First-principles data

harmonic transition-state theory on r²SCAN+rVV10//rev-vdW-DF2 predicts that the reaction Ru(acac)2(CO)2* → Ru(CH3C(O)CHC(CH2)O)(acac)(CO)2* + H* on Ru(0001) (acac: acetylacetonate) (remark: the same calculation in rev-vdW-DF2 missed its lab check on barriers) has a log10 of the forward rate constant in s⁻¹ at 200 °C of 13.0, a log10 of the forward rate constant in s⁻¹ at 300 °C of 13.1, a log10 of the forward rate constant in s⁻¹ at 400 °C of 13.1, a log10(k_rev/s⁻¹) at 300 °C, per site at unit coverages of -3.6 and a log10 of the reaction probability per incident gas molecule at 300 °C of 0.0.